Computed values

Formula; Space group; System; Method; Principal ¹⁴N hyperfine value (smallest in size) [MHz]; Principal ¹⁴N hyperfine value (middle in size) [MHz]; Principal ¹⁴N hyperfine value (largest in size) [MHz]; Core-polarization part of the isotropic ¹⁴N hyperfine coupling [MHz]
AlN; -; defect pair of a Ca dopant on an Al site and a Ti dopant on an Al site (Ca(Al)–Ti(Al)), charge -1, spin 1/2, about Cs symmetry, nucleus: N with 3 Al at 1.86 to 1.87 Å and 1 Ti at 2.05 Å, 2.05 Å from the atom with the most spin; HSE06; -0.40; -4.10; -4.34; -0.36
wurtzite GaN; P63mc; Ta on Ga's site, charge +1, spin 1/2, about Cs symmetry, nucleus: N with 3 Ga at 1.98 Å and 1 Ta at 2.05 Å, 2.05 Å from the atom with the most spin; HSE06; -0.48; -5.67; -5.73; -0.40
beta-Si3N4; -; defect pair of a Mg dopant on a Si site and a P dopant on a Si site (Mg(Si)–P(Si)), charge +1, spin 1, about C1 symmetry, nucleus: N with 2 Si at 1.74 Å and 1 Mg at 1.98 Å, with the most spin; HSE06; -6.21; -6.41; 47.7; -17.7